First-principles data

[Al(C₆H₅O₃)(H₂O)₄]2+ cation in aqueous media, octahedral, singlet, ligand bound by 1 carbonyl O and 1 phenolic O; ligand, in any protonation state: maltolate by B3LYP-D4/C-PCM with 12 explicit outer waters => mean bond length from Al to the ligand's phenolic O 1.903 Å, mean bond length from Al to the ligand's carbonyl O 1.932 Å, mean bond length ⟨Al–Ow⟩ 1.910 Å, number of H-bonds donated by the solute to the outer waters 8, number of H-bonds accepted by the solute from the outer waters 3